Calculated properties

r2SCAN gives Sc2Co2Sn2C in C2/m a Sc 3d orbital occupancy per atom of 1.9, a Sc 3d-band center vs. E<sub>F</sub> (occupied states) of -2.42 eV, a Co 3d orbital occupancy per atom of 7.9, a Co 3d-band center vs. E<sub>F</sub> (occupied states) of -2.14 eV, a Sn 5s orbital occupancy per atom of 1.4 and a Sn 5s-band center vs. E<sub>F</sub> (occupied states) of -7.99 eV.
r2SCAN predicts that rhombohedral Sc<sub>2</sub>Rh<sub>3</sub>In<sub>2</sub> in R-3m has a Sc 3d orbital occupancy per atom of 1.7, a Sc 3d-band center vs. E<sub>F</sub> (occupied states) of -2.36 eV, a Rh 4d orbital occupancy per atom of 8.5, a Rh 4d-band center vs. E<sub>F</sub> (occupied states) of -2.40 eV, an In 5s orbital occupancy per atom of 1.1 and an In 5s-band center vs. E<sub>F</sub> (occupied states) of -6.04 eV.
r2SCAN+U gives NiRhO4 in Cmmm a Ni 3d orbital occupancy per atom of 8.0, a Ni 3d-band center vs. E<sub>F</sub> (occupied states) of -3.57 eV, a Rh 4d orbital occupancy per atom of 6.7, a Rh 4d-band center vs. E<sub>F</sub> (occupied states) of -4.05 eV, an O 2p orbital occupancy per atom of 4.8 and an O 2p-band center vs. E<sub>F</sub> (occupied states) of -3.68 eV.
r2SCAN predicts that hexagonal PrPdSb in P6<sub>3</sub>/mmc has a Pr 5d orbital occupancy per atom of 2.1, a Pr 5d-band center vs. E<sub>F</sub> (occupied states) of -2.86 eV, a Pd 4d orbital occupancy per atom of 9.4, a Pd 4d-band center vs. E<sub>F</sub> (occupied states) of -3.42 eV, a Sb 5s orbital occupancy per atom of 1.5 and a Sb 5s-band center vs. E<sub>F</sub> (occupied states) of -10.18 eV.
r2SCAN+rVV10 gives rhombohedral Na<sub>3</sub>Tl<sub>3</sub>PbCl<sub>8</sub> in R-3m a Tl 6s orbital occupancy per atom of 1.9, a Tl 6s-band center vs. VBM (occupied states) of -3.10 eV, a Tl 6p orbital occupancy per atom of 0.8, a Pb 6s orbital occupancy per atom of 2.0, a Pb 6s-band center vs. VBM (occupied states) of -5.78 eV and a Pb 6p orbital occupancy per atom of 1.3.
r2SCAN+rVV10 gives tetragonal La<sub>2</sub>Pd<sub>2</sub>Te in P4/mbm a Te 5s orbital occupancy per atom of 1.7, a Te 5s-band center vs. E<sub>F</sub> (occupied states) of -12.03 eV, a Te 5p orbital occupancy per atom of 4.3 and a Te 5p-band center vs. E<sub>F</sub> (occupied states) of -3.80 eV.
r2SCAN predicts that trigonal Ba<sub>3</sub>Sr<sub>2</sub>In<sub>4</sub> in P-3m1 has a Ba 5p orbital occupancy per atom of 5.9, a Ba 5p-band center vs. E<sub>F</sub> (occupied states) of -14.02 eV, an In 5s orbital occupancy per atom of 1.6, an In 5s-band center vs. E<sub>F</sub> (occupied states) of -4.97 eV, an In 5p orbital occupancy per atom of 2.8 and an In 5p-band center vs. E<sub>F</sub> (occupied states) of -0.99 eV.
r2SCAN gives monoclinic Sc<sub>3</sub>PtGa<sub>3</sub> in C2/m a Sc 3d orbital occupancy per atom of 1.7, a Sc 3d-band center vs. E<sub>F</sub> (occupied states) of -1.72 eV, a Pt 5d orbital occupancy per atom of 8.9, a Pt 5d-band center vs. E<sub>F</sub> (occupied states) of -3.84 eV, a Ga 4s orbital occupancy per atom of 1.2 and a Ga 4s-band center vs. E<sub>F</sub> (occupied states) of -6.59 eV.